First-principles data

Task: estimate the HSE06//r2SCAN+rVV10 result for the reaction HCl(g) → HCl(surface, split or whole) on OH/H-terminated GaN(10-10) (OH on every top Ga, H on every top N) with 8.1 HCl nm⁻² adsorbed (simulation cell with a 0.99 nm² cross-section parallel to the surface) (remark: not checked against measurements; a rebuilt layer, which a real surface needn't reach).
Answer: mean reaction energy (from zero up to this coverage) -0.89 eV and mean reaction energy (from 6.1 per nm² up to this coverage) -0.88 eV